Computed values

Compound & Case & Method & Calculated band gap [eV] \\
\hline
HfNb2Si2 & (100) film, about 10 Å thick (on the ordered crystal's own axes), with Ta for the outermost Nb & DFT (PBEsol) & 0.00 \\